Simulation summary

| Formula | Symmetry | Functional | Result |
|---|---|---|---|
| CaMg2CrN4 | Pmn21 | r²SCAN shifted to the HSE06 gap | refractive index at 589 nm (along a) 2.63; refractive index at 589 nm (along b) 2.59; refractive index at 589 nm (along c) 2.59 |
| hafnium gold carbide (Hf₄AuC₃) | No. 194 | r2SCAN meta-GGA | formation energy -0.96 eV/atom |
| Sr2FeOsO6 | Fm-3m | r²SCAN+U | field gradient Vzz (Sr) 0.35 ×10²¹ V/m²; field gradient's asymmetry (Sr) 0.00; quadrupole coupling size (Sr) 2.55 MHz; highest NQR line (Sr) 0.425 MHz; field gradient Vzz (Fe) 1.43 ×10²¹ V/m²; field gradient's asymmetry (Fe) 0.00 |
| Ni₄HfSc₂Ge₂Si₂ | No. 71 | r2SCAN meta-GGA | mean Bader charge (Sc) 1.57 e; mean Bader charge (Hf) 1.61 e; mean Bader charge (Ni) -0.53 e; mean Bader charge (Ge) -1.13 e; mean Bader charge (Si) -0.19 e |
| Mg-Ag compound Mg₁₃Ag₃ | No. 187 | r2SCAN meta-GGA | colour CIELAB (L*) 94; colour CIELAB (a*) -1; colour CIELAB (b*) -1; colour CIELAB (C*) 2 |
| nickel manganese bromide (NiMn₅Br₁₂) | No. 12 | r²SCAN+U+rVV10 shifted to the HSE06 gap | onset of direct absorption at 1 per μm 3.44 eV; theoretical onset above band gap 0.20 eV; onset of direct absorption at 10 per μm 5.32 eV; direct absorption at 589 nm 0.00 per μm; efficiency of an ideal solar cell 0.5 μm thick by direct absorption 1.4 % |
| WRb₂Br₂F₄ | No. 139 | r²SCAN+U+rVV10 shifted to the HSE06 gap | refractive index at long wavelengths 1.72; electronic permittivity 2.95; refractive index at 589 nm 1.75; birefringence at long wavelengths 0.171; birefringence at 589 nm 0.201; onset of direct absorption at 1 per μm 3.88 eV |
| titanium vanadium molybdenum oxide (TiVMo₂O₆) | No. 146 | r²SCAN+U | effective density of valence states at 300 K 1.8e+20 per cm³; distance to the next valence band of its spin 0.05 eV; distance to the valence top of the other spin 0.82 eV |
| potassium manganese oxide (K₃MnO₄) | No. 121 | r²SCAN+U | largest spin moment within a sphere 1.57 μB |
| AlPO₄-31 | No. 148 | r2SCAN meta-GGA | electron density of states mass 0.61 m_e; effective density of conduction states at 300 K 1.2e+19 per cm³; distance to the next conduction band 1.23 eV; hole mass 18 m_e; hole density of states mass 14 m_e; effective density of valence states at 300 K 1.3e+21 per cm³ |
| ordered Sr₀.₅Ca₀.₅Ga₂ | No. 44 | r2SCAN meta-GGA | unscreened plasma energy of free electrons 2.82 eV; least unscreened plasma energy over polarisations 2.43 eV; lowest plasmon 12.74 eV; sunlight absorbed by an opaque piece 43 %; daylight through a 10 nm film 14 %; width of hyperbolic range 0.00 eV |
| copper antimonide (Cu₅Sb) | No. 65 | r2SCAN meta-GGA | formation energy 0.08 eV/atom |